| compound | symmetry | system | theory | remark | result | experimental value |
|---|---|---|---|---|---|---|
| Hf3WO8 | Immm | lattice parameters set to Ir3WO8 values | vdW-DF2 | - | D(E) averaged from about 0.4 eV below to about 0.4 eV above E_F 0.468 states/eV per atom | - |
| Hf3TiMo2Pt2 | I4mm | - | GGA-PBEsol | - | D(E) averaged from about 0.4 eV below to about 0.4 eV above E_F 0.659 states/eV per atom; isotropic shear modulus μ (Hill approximation) 64.97 GPa; Hill-averaged Young's modulus 174.9 GPa; highest zone-center phonon frequency of the computed cell 258.1 cm-1; excess enthalpy over a mechanical mixture of P4/mmm Hf2MoPt and P4/mmm Ti2MoPt 15.90 meV atom⁻¹; polycrystalline Poisson's ratio ν (Hill average) 0.346 | - |
| Ta | Im-3m | - | GGA-PBEsol | - | D(E) averaged from about 0.4 eV below to about 0.4 eV above E_F 1.327 states/eV per atom; direction-averaged Drude plasma frequency 9.091 eV; ⟨ρλ⟩ (orientational average) 4.126 10⁻¹⁶ Ω m² | plasma energy = 6.2 eV |
| BaIr2As2 | I4/mmm | - | PBEsol+SOC | - | D(E) averaged from about 0.4 eV below to about 0.4 eV above E_F 0.506 states/eV per atom | - |
| Hf2ZrZn3Al6 | C2/m | - | WC | - | D(E) averaged from about 0.4 eV below to about 0.4 eV above E_F 0.267 states/eV per atom | - |
| La10PN | P2/m | - | GGA-PBEsol | - | D(E) averaged from about 0.4 eV below to about 0.4 eV above E_F 1.309 states/eV per atom; isotropic shear modulus μ (Hill approximation) 15.02 GPa; Hill-averaged Young's modulus 38.32 GPa; polycrystalline Poisson's ratio ν (Hill average) 0.276; polycrystalline longitudinal elastic wave velocity v_l 2.787 km/s; transverse acoustic velocity v_T in polycrystalline form 1.551 km/s | - |
| Mg2Sc6FeCo3 | I4mm | - | r²SCAN | - | D(E) averaged from about 0.4 eV below to about 0.4 eV above E_F 0.653 states/eV per atom; spin polarization near the Fermi level 2.51 %; highest zone-center phonon frequency of the computed cell 276.8 cm-1; highest spin moment of any atom 1.293 Bohr magnetons; excess enthalpy over a mechanical mixture of P4/mmm MgSc3Co2 and P4/mmm MgSc3Fe2 -0.029 meV atom⁻¹ | - |
| Ca2Co4B4ON | Cmmm | - | r²SCAN | - | D(E) averaged from about 0.4 eV below to about 0.4 eV above E_F 0.507 states/eV per atom | - |
| Sr2SnGe2 | P2/m | - | DFT-LDA | - | D(E) averaged from about 0.4 eV below to about 0.4 eV above E_F 0.384 states/eV per atom | - |
| BaPtNi | Imma | - | GGA-PBEsol | - | D(E) averaged from about 0.4 eV below to about 0.4 eV above E_F 0.553 states/eV per atom; highest zone-center phonon frequency of the computed cell 177.7 cm-1 | - |
| AlAu | P-6m2 | 3 + 3 superlattice | r²SCAN | - | D(E) averaged from about 0.4 eV below to about 0.4 eV above E_F 0.310 states/eV per atom; direction-averaged Drude plasma frequency 7.329 eV; ab-plane unscreened plasma frequency 7.613 eV; c-axis unscreened plasma energy 6.724 eV; ⟨ρλ⟩ (orientational average) 10.11 10⁻¹⁶ Ω m²; in-plane ρ_0 × λ (⊥ c) 9.143 10⁻¹⁶ Ω m² | - |
| ZrTa3Cr8 | P-4m2 | - | DFT-LDA | - | D(E) averaged from about 0.4 eV below to about 0.4 eV above E_F 0.969 states/eV per atom | - |
| In3PtSn8 | Pm-3m | - | GGA-PBEsol | doubtful | D(E) averaged from about 0.4 eV below to about 0.4 eV above E_F 0.379 states/eV per atom | - |
| Pd4Te7Se | P3m1 | - | HSE | - | D(E) averaged from about 0.4 eV below to about 0.4 eV above E_F 0.373 states/eV per atom; highest zone-center phonon frequency of the computed cell 193.9 cm-1; excess enthalpy over a mechanical mixture of P-3m1 PdTe2 and P-3m1 PdSe2 4.912 meV atom⁻¹ | - |
| Hf3C | Immm | - | r2SCAN+SOC | - | D(E) averaged from about 0.4 eV below to about 0.4 eV above E_F 0.696 states/eV per atom | - |
| V4Si3GeS4 | I-42m | - | r2SCAN+rVV10 | - | D(E) averaged from about 0.4 eV below to about 0.4 eV above E_F 0.549 states/eV per atom | - |